Computed values

With HISS, we obtain for orthorhombic PtSi (biaxially strained by +3% in the (100) plane) a density of states within about 0.2 eV of the Fermi level of 0.177 states/eV per atom, an energy relative to the unstrained cell of 28.77 meV/atom and a mean in-plane stress, positive in tension of 10.04 GPa.
With r²SCAN, we obtain for GeSe2 (space group #122) (+3% equibiaxial strain in (110), other strain components zero) (remark: without LO-TO splitting) a highest zone-center phonon frequency of 286 cm⁻¹.
With r²SCAN, we obtain for MgZnSeS (space group #1) a lowest optical phonon at the zone centre (negative if imaginary) of 61.16 cm⁻¹, a mean electronic relative permittivity of 5.166 and a long-wavelength refractive index (mean over directions) of 2.273.
Calculations on CsKS (space group #166) with mBEEF yield a hole mass (harmonic mean over directions) of 3.780 m_e.
Calculations on ZnHgSTe (space group #25) with GGA-PBEsol (remark: without LO-TO splitting) yield a highest zone-center phonon frequency of 270 cm⁻¹.
With PET-OMat-S (machine-learned potential), we obtain for MgZnSe2 (space group #160) (1.5 GPa) a mean lattice thermal conductivity at 300 K of 11.90 W/(m K), a lattice thermal conductivity across the c axis at 300 K of 12.31 W/(m K), a lattice thermal conductivity along the c axis at 300 K of 11.06 W/(m K) and a mean lattice thermal conductivity at 300 K with a single isotope of each element of 12.50 W/(m K).
With HSE, we obtain for FeGaGe (space group P4/nmm) a theoretical band gap of 0.00 eV.
Calculations on HP-Bi2O3 (space group P31c) (-0.8% biaxial strain in the (0001) plane) with r²SCAN yield a lattice constant a of 7.741 Å, a lattice constant c of 6.095 Å, a density of 9.785 g/cm³, a mean distance to the nearest neighbour of 2.123 Å, a shortest distance from O to its first shell of neighbours of 2.118 Å and a longest distance from O to its first shell of neighbours of 2.421 Å. In experiments on unstrained Bi2O3 (phase not stated), the density is 9.044 g/cm³ (from fused basic nitrate).
With HISS, we obtain for Sn2Si3 (space group #44) (6 GPa) a volume of 23.5 Å³ per atom.
Calculations on SrMgCu2Si2 (space group P-3m1) with GGA-PBEsol yield a density of states within about 0.2 eV of the Fermi level of 0.397 states/eV per atom, a shear modulus (Hill average) of 52.03 GPa, a Young's modulus (Hill average) of 127.4 GPa, an elastic constant C11 of 181.8 GPa, an elastic constant C12 of 46.44 GPa and an elastic constant C13 of 37.33 GPa.
Calculations on CaCdSi (space group #216) with r²SCAN yield a formation energy of -0.36 eV per atom.
With r²SCAN, we obtain for HgCdTe2 (space group #26) a lowest optical phonon at the zone centre (negative if imaginary) of 18.29 cm⁻¹, a mean lattice thermal conductivity at 300 K of 1.024 W/(m K) and a mean lattice thermal conductivity at 300 K with a single isotope of each element of 1.027 W/(m K).
Calculations on Cu2MoBr6 (space group #148) with r2SCAN+D3(BJ) yield a lattice constant a of 6.567 Å, a lattice constant c of 18.51 Å, a density of 5.061 g/cm³, a mean distance to the nearest neighbour of 2.367 Å, a shortest distance from Mo to its first shell of neighbours of 2.568 Å and a longest distance from Mo to its first shell of neighbours of 2.568 Å.
With PET-OMAD-S (machine-learned potential), we obtain for MgBeGe2P4 (space group #82) a shear modulus (Hill average) of 39.11 GPa, a Young's modulus (Hill average) of 100.3 GPa, an elastic constant C11 of 111.0 GPa, an elastic constant C12 of 58.50 GPa, an elastic constant C13 of 59.08 GPa and an elastic constant C33 of 116.0 GPa.
With PBEsol0, we obtain for BaSr4N2Se2 (space group #12) (remark: without LO-TO splitting) a highest zone-center phonon frequency of 389 cm⁻¹.
With PET-OMat-S (machine-learned potential), we obtain for Zr2PdAl3 (space group R-3m) (+3% uniaxial strain along [1-100], other dimensions held) (remark: without LO-TO splitting) a highest zone-center phonon frequency of 415 cm⁻¹.
With GGA-PBEsol, we obtain for SrMgAu2Ga2 (space group #164) a lowest optical phonon at the zone centre (negative if imaginary) of 56.92 cm⁻¹.
With RPA@r2SCAN, we obtain for MgAl2HfO6 (space group #146) a formation energy of -3.38 eV per atom.
Calculations on MoSi2 (space group #63) with LDA yield a density of states within about 0.2 eV of the Fermi level of 0.387 states/eV per atom.
With r²SCAN, we obtain for TiRuRhIn (space group #216) a formation energy of -0.67 eV per atom.
With LDA, we obtain for Li2GeSiS4 (space group #42) a hole mass (harmonic mean over directions) of 0.376 m_e.
Calculations on GaAlAsSb (space group #156) with PET-OMat-S (machine-learned potential) yield a volume of 26.7 Å³ per atom.
With MACE-MPA-0 (machine-learned potential), we obtain for Ga3AlPSb3 (space group #160) a volume of 27.5 Å³ per atom.
With PET-OMAD-S (machine-learned potential), we obtain for L12 PtCu3 a bulk modulus of 185 GPa.
With HSE, we obtain for Cs4Na2PAs (space group #187) (remark: doubtful: it includes the strain energy of another functional's geometry) a formation energy of -0.30 eV per atom.
Calculations on RuPdNi2Ge2 (space group #99) with r2SCAN+rVV10 yield a density of states within about 0.2 eV of the Fermi level of 0.673 states/eV per atom.
With HSE, we obtain for ScHfN (space group #187) (remark: without LO-TO splitting) a highest zone-center phonon frequency of 574 cm⁻¹.
Calculations on MgSc2SeSTe2 (space group #1) with r²SCAN yield a density of 3.497 g/cm³, a mean distance to the nearest neighbour of 2.567 Å, a lattice constant a of 6.106 Å, a lattice constant b of 6.240 Å, a lattice constant c of 7.359 Å and a mean distance from the Sc site to its 4 nearest neighbours of 2.650 Å.
With r2SCAN+D3(BJ)-ATM, we obtain for Mo2SSe2Te (space group #160) (biaxially strained by -1.2% in the (0001) plane) a volume of 20.7 Å³ per atom.
Calculations on D022 VNi3 (biaxially strained by -1.5% in the (001) plane) with MEAM (force field) (remark: without LO-TO splitting) yield a highest zone-center phonon frequency of 434 cm⁻¹.
Calculations on Ru2PdAl3 (space group #65) with r²SCAN yield a volume of 13.4 Å³ per atom.
With GGA-PBEsol, we obtain for SrLaAu2P2 (space group #164) ([11-20] axis strained uniaxially by -3.6%) a density of states within about 0.2 eV of the Fermi level of 0.372 states/eV per atom, an energy relative to the unstrained cell of 13.03 meV/atom and a uniaxial stress, positive in tension of -5.189 GPa.